Computed values

HSE06 on r²SCAN geometries predicts that an O atom (bonded to 2 In and 1 Zn; 2.87 Å from the defect) at an O vacancy holding one H (charge +1; as H on metal; the missing O was bonded to 2 In and 1 Ga; nearest metals In at 2.0 Å, In at 2.2 Å, Ga at 2.9 Å, Ga at 3.1 Å and Zn at 3.2 Å) in a-InGaZnO<sub>4</sub> at a low density of 5.53 g/cm³ (remark: such values missed their lab check; a learned potential made the glass) has an electric quadrupole coupling constant C_Q of the O-17 nucleus of 5.99 MHz.